Computed values

hybrid DFT (HSE06) gives the zirconium–vacancy complex (Zr$_\text{Al}$–V$_\text{Al}$) in aluminum nitride (charge +1, spin 3/2, about Cs symmetry, nucleus: Al with 4 N at 1.87 to 1.88 Å, 1.87 Å from the atom with the most spin, mean of 2 alike) (remark: the ground state is unsure; the isotropic part lacks core polarization) an isotropic component of the aluminum-27 hyperfine interaction of -9.62 MHz and a ²⁷Al anisotropic hyperfine constant b (A∥ = a + 2b) of 0.39 MHz.
HISS predicts that Ag on Hf's site in HfZrO4 [Pc] (net spin 2 μB at charge +1 and 1 μB at charge 0, in a metastable form at charge 0) (remark: the same atoms are lower as another defect; such values missed their lab check) has a 0 K emission peak width (FWHM) for capture of a CBM electron by the +1 charge state of 0.56 eV.
a mean-field microkinetic model on r2SCAN+rVV10//rev-vdW-DF2 (worse than guessing on published processes) gives thermal ALD of NiSi with consecutive NiCl$_2$, SiH$_4$ and H$_2$ exposures on Ni/Si-terminated NiSi(010), axis setting b < a < c (doses: 10 Pa for 2 s then 100 Pa for 10 s then 100 Pa for 10 s, with 5 s purges) (remark: this model missed its lab check; growth may be false or begin too cold, as the functionals may put it too far downhill; growth from the precursor alone may be false; some by-products' volatility is assumed; saturation is unsure, as dense layers rebuild the surface; unlimited, CVD-like growth from an endless supply of gas, off the film's composition, with solid NiCl2 favoured; the amount may depend on the film's assumed reach) a net Ni gain per ALD cycle at a substrate temperature of 300 °C of 33 atoms/nm² and a net Si gain per ALD cycle at a substrate temperature of 300 °C of 66 atoms/nm².
HSE06 on r2SCAN geometries gives an O atom (bonded to 1 In and 3 Zn; 3.98 Å from the defect) at interstitial H (charge +1; as a hydroxyl; nearest metals In at 2.6 Å, In at 2.6 Å, Ga at 2.6 Å, Ga at 2.7 Å and In at 3.0 Å) in amorphous In-Ga-Zn oxide (In:Ga:Zn = 3:2:1) (remark: such values missed their lab check; a learned potential made the glass) a ¹⁷O quadrupole coupling C_Q (eQV_zz/h) of -1.98 MHz.
r2SCAN + T-matrix and Boltzmann transport gives a cobalt substitutional on indium (Co$_\text{In}$) in bixbyite indium(III) oxide (S$_6$-symmetric In site, q = +1, 1 unpaired electron(s), no free-carrier scattering, 1×10²⁰ cm⁻³) (remark: this method missed its lab check on dopants that give free carriers; leaves out scattering by the defect's spin or reorientation; the change in the bonds probably reaches beyond the atoms calculated) a lattice thermal conductivity at 300 K with defect scattering from the mass difference only of 13.1 W/mK.
r2SCAN molecular dynamics gives one impact of a neutral 25 eV Ar atom on clean m-HfO$_2$($\bar{1}$11) (polar angle 30° from the surface normal, flight line 0.55 Å from Hf 1.2 Å down from the top and 1.68 Å from O 0.6 Å down from the top, slab temperature 0 K, depth = distance below the highest host atom, negative if above) (remark: one trajectory, not a mean) a projectile depth in the 37 fs snapshot of -0.41 Å, a projectile depth in the 45.6 fs snapshot of -0.95 Å, a projectile depth in the 54.2 fs snapshot of -1.54 Å, a projectile depth in the 62.7 fs snapshot of -2.13 Å, a projectile depth in the 71.1 fs snapshot of -2.73 Å and a projectile depth in the 79.6 fs snapshot of -3.32 Å.
PBE0-D3(BJ)/SMD//B3LYP-D4 predicts that the wet chemical oxidation of the Ga-P bond in GaP (cluster model Ga(OH)$_2$(H$_2$O)-PH$_2$) by aqueous Br$_2$ (microsolvated by 3 additional H2O, c(etchant) = 1 mol/L, oxidation in multiple steps) (remark: this method missed its lab check; no saddle was found, so a constrained structure stands in for it; includes the metal's uptake of water; the metal may hold too few waters) has a ΔG$_{TS2}$ relative to the free reactants (Ga-P breaking, T = 25 °C) of -151.2 kJ/mol.
hybrid DFT (HSE06) gives Ga on Si's site next to Sn on Si's site in diamond cubic Si [Fd-3m] (in its lowest form at each charge) (remark: one charge would lose its carrier to a band) a (+1/0) CTL above the VBM of -0.10 eV, a pressure coefficient of ε(+1/0) − E$_V$ of -3 meV/GPa and a pressure coefficient of the (+1/0) transition level relative to the conduction band, as depth below the CBM of -15 meV/GPa.
r2SCAN ΔSCF on r2SCAN+rVV10 geometries gives a Cu atom (in C5HCuF6O2; bonded to 2 O, and to O of the surface) of the adsorbed product of the step O-H* + Cu(hfac)2 → O-Cu(hfac)* + Hhfac on α-cristobalite SiO2(101) with 4.9 single silanols per nm² (coverage 0.61 per nm²) (remark: not checked against measurements; the product may have lower forms; less sure, as electrons probably drifted into a level that the hole pulls down; about the mean of a spin-split line; functionals disagree widely; less sure for a transition metal in a compound) a core-level Cu 2p3/2 binding-energy shift (relative to Cu bonded to 2 O and 2 C in gaseous Cu(hfac)(vtms)) of 0.05 eV and a final-state (screening) part of the Cu 2p3/2 shift (relative to Cu bonded to 2 O and 2 C in gaseous Cu(hfac)(vtms)) of -1.95 eV.
HSE06 on r2SCAN geometries predicts that GaSb [F-43m] (in compression along [110], other stresses relaxed) (remark: not checked against measurements; a rough estimate, from a coarse k-mesh) has an ideal compressive strength (estimated at the r2SCAN peak strain) of 16.4 GPa.
r2SCAN+rVV10 predicts that tungsten disulphide [P6$_3$/mmc] (2H, tensile loading ∥ [10$\bar{1}$0], uniaxial stress state) (remark: this method missed its lab check) has an ideal tensile strength (first maximum of the true stress) of 29.0 GPa and an ideal strength to Young's modulus ratio of 0.120.
r2SCAN on r2SCAN+rVV10 geometries gives reacted SiH2(NEt2)2 (split into C8H21N2Si (on W) and H (on W)) on bare W(110) slab (adsorbate coverage of 0.67 per nm²) (remark: other products may be lower) a post-adsorption work function φ of 3.69 eV.
RPBE at r2SCAN's lattice gives the carbon–nitrogen complex (C$_\text{O}$–N$_\text{O}$) in beta-gallium(III) oxide (charge +1, at a 3-fold site of O, C1 symmetry, local vibrational mode: the 2nd highest of 2) (remark: its lab check passed, but had no case like this; may lie within the host's longitudinal optical band) a mode frequency (harmonic) of 814 cm-1.
r2SCAN+rVV10 gives the reaction Si-Si + H2S → Si-SH + H-Si of one molecule with one Si-Si bond in hydrogenated amorphous silicon (a-Si:H) containing 10% hydrogen (H$_{12}$Si$_{108}$ supercell) (one site selected for a low TS, d(Si–Si) = 2.39 Å, neighbors: 4 Si (attacked atom), 4 Si (leaving atom), angles to the bond at the leaving atom = 94°, 120°, 124°) (remark: this method missed its lab check on reaction energies; a learned potential made the glass; some cells of the glass have a lower form) a ΔG$_{rxn}$ (25 °C, each gas at 1 bar) of 0.53 eV, a ΔG$_{rxn}$ (400 °C, each gas at 1 bar) of 1.13 eV and a ΔG$_{rxn}$ (900 °C, each gas at 1 bar) of 1.87 eV.
binary-encounter-Bethe (BEB) theory on G0W0 levels//ωB97X-D3(BJ) gives gaseous SiCl2(NCMe) (name: (acetonitrile)dichlorosilicon) (remark: not checked against measurements) a σ$_{ion}$ (total, electron impact, 70 eV) of 17.6 Å², a σ$_{ion}$ (total, electron impact, 100 eV) of 16.7 Å², a σ$_{ion}$ (total, electron impact, 200 eV) of 12.8 Å², a σ$_{ion}$ (total, electron impact, 500 eV) of 7.29 Å² and a σ$_{ion}$ (total, electron impact, 1000 eV) of 4.37 Å².
rev-vdW-DF2 predicts that c-C(CH$_2$CH$_3$)(SiH)CHCHCHCH on CoSi$_2$(110) with mixed Co/Si termination has a nearest-neighbour Si_ads–Co_surf distance of 2.20 Å, a shortest adsorbate-surface Si-Si bond length of 2.41 Å, a nearest-neighbour C_ads–Si_surf distance of 1.94 Å, a largest C-C bond length inside the adsorbate of 1.56 Å, a C–Si bond length in the adsorbate of 1.93 Å and a Si–H bond length in the adsorbate of 1.50 Å.